Computed values

RPBE gives thorium diffusion in the Ir lattice (remark: the same calculation in r2SCAN missed its lab check) a diffusion barrier of the Th_IrV_Ir pair of 2.36 eV.